Calculated properties

Task: estimate the rev-vdW-DF2 result for a two-dimensional crystal of SnSeTe (biaxially strained in plane by +2%).
Answer: electron work function 5.73 eV